First-principles data

LDA gives HfSSi (P4/nmm, No. 129) (fixed HfSiSe cell) (remark: doubtful) an average DOS within approximately ±0.2 eV of the Fermi level of 0.135 states/eV per atom. LDA gives ordered AlTe0.5Se0.5 (R3m, No. 160) a bulk elastic modulus of 30 GPa.